{"compound": "Zn2Cu2Ca3Sb4", "space_group": "P-3m1, no. 164", "system": "Ga atom occupying a Zn lattice site, 1 out of 6", "method": "HSEsol", "density of states within about 0.4 eV of the Fermi level [states/eV per atom]": 0.118}
{"compound": "ScAlCl6", "space_group": "R3", "system": "sheet, 1 layer", "method": "LDA", "ionization energy [eV]": 8.17}